Calculated properties

Re5 cluster adsorbed on the bare (100) surface of distorted cubic TaN, lowest-energy 3D or upright configuration / DFT-PBEsol (remark: a soft, vacancy-free slab, unlike the real crystal) / shortest Re-Re distance within the cluster: 2.47 Å / shortest distance to a surface N atom: 2.04 Å / net Bader charge on the cluster: -0.46 e / net Hirshfeld spin moment on the cluster: 0.0 μB / adhesion energy against the free cluster frozen in this shape (positive if bound): 14.41 eV
supported Re_5 cluster on bare β-phase Mo2N(001), lowest-energy 3D or upright configuration / DFT-PBEsol / shortest Re-Re distance within the cluster: 2.43 Å / shortest distance to a surface N atom: 2.03 Å / net Bader charge on the cluster: -0.30 e / net Hirshfeld spin moment on the cluster: 0.0 μB / adhesion energy against the free cluster frozen in this shape (positive if bound): 15.99 eV
Re_2 on bare CoSi2(111) terminated by a Si-Co-Si trilayer, lowest-energy 3D or upright configuration / r2SCAN+rVV10 / shortest Re-Re distance within the cluster: 2.27 Å / shortest distance to a surface Si atom: 2.41 Å / net Bader charge on the cluster: -0.04 e / net Hirshfeld spin moment on the cluster: 3.0 μB / adhesion energy against the free cluster frozen in this shape (positive if bound): 8.49 eV